La3SbN2 (Pmmn) was studied in r2SCAN, where its net moment equals 0.00 μB/atom.
Within r²SCAN+rVV10, orthorhombic SnAg2Rb2Te4 (Fmm2) is found to have a net moment of 0.00 μB/atom.
monoclinic Cu5Pt7 (C2/m) was studied in r²SCAN+rVV10, where its net moment equals 0.00 μB/atom.
Within r2SCAN, olivine-type GaYCaO4 (Pnma) is found to have a net moment of 0.00 μB/atom.
orthorhombic GaLaOSe2 (Pca21) was studied in r2SCAN, where its net moment equals 0.00 μB/atom.
Au4In3Sn (Pmm2) was studied in r²SCAN+rVV10, where its net moment equals 0.00 μB/atom.
Na2SiOS2 (Cmc21) was studied in HSE06+D3, where its net moment equals 0.00 μB/atom.
monoclinic HfYF7 (P21) was studied in r²SCAN0, where its net moment equals 0.00 μB/atom.
Within r2SCAN, orthorhombic Ga3CuSr2 (Fmmm) is found to have a net moment of 0.00 μB/atom.
Within HSE06, rhombohedral SnAg3Te3 (R-3) is found to have a net moment of 0.00 μB/atom.
Within r2SCAN, orthorhombic Mo4Ti2Si5 (Ibam) is found to have a net moment of 0.00 μB/atom.
monoclinic Ag2CeTl2S4 (C2/m) was studied in HSE06, where its net moment equals 0.00 μB/atom.
Within r2SCAN, tetragonal MnGe2 (I4/mcm) is found to have a net moment of 0.00 μB/atom.
monoclinic InZnAgTe3 (Cc) was studied in r²SCAN+rVV10, where its net moment equals 0.00 μB/atom.
Within r2SCAN, orthorhombic RuGaO4 (Cmmm) is found to have a net moment of 0.00 μB/atom.
Na2PbO3 (C2/c) was studied in HSE06, where its net moment equals 0.00 μB/atom.